Computed values

At the GW (G₀W₀@LDA) level, wurtzite BeS [P63mc, #186] shows a computed Eg (direct) of 6.760 eV.
According to MACE-MPA-0 (machine-learned potential), NiCuAg4Ge2 [Pmm2, #25] has an atomic volume of 16.1 Å3/atom.
According to PBE+U, Pb2HfVO6 [P4mm] has a largest on-site spin moment of 1.020 μ_B.
According to PET-OMat-S (machine-learned potential), Mn2HgSn [Pmmm] (remark: not the ground state) has a B0 of 52 GPa.